DFT results

Q: What does r2SCAN molecular dynamics give for one impact of a neutral 50 eV Ar atom on hydroxylated monoclinic HfO2(001), with 7.6 bridging OH per nm², after adding 7.6 HF per nm² (incident along the normal, aimed at a point 0.1 Å from the highest Hf atom, on a line that passes 0.70 Å from F at the top and 1.99 Å from H at the top, slab at 0 K) (remark: not checked against measurements; the total energy wasn't well conserved; one trajectory, not a mean)?
A: The kinetic energy of the reflected Ar is 7.03 eV, the share of its energy that the reflected Ar keeps is 14.1 %, the kinetic energy of the HF ejected from the front is 4.24 eV, the rotational and vibrational kinetic energy of the HF ejected from the front (as it comes clear) is 0.19 eV, the kinetic energy of the H2O ejected from the front is 0.33 eV and the rotational and vibrational kinetic energy of the H2O ejected from the front (as it comes clear, the lower of its 2 distinct values) is 0.10 eV.

Task: estimate the r2SCAN molecular dynamics result for one impact of a neutral 15 eV Ar atom on clean TiN(100) (incident along the normal, aimed at a point 0.1 Å from the highest Ti atom, on a line that passes 0.10 Å from Ti 0.2 Å below the top and 0.10 Å from N 2.2 Å below the top, slab at 0 K) (remark: not checked against measurements; one trajectory, not a mean).
Answer: kinetic energy of the reflected Ar 2.61 eV, share of its energy that the reflected Ar keeps 17.4 %, exit angle of the reflected Ar (from the normal) 4 degrees and scattering angle of the reflected Ar (from its incident direction) 176 degrees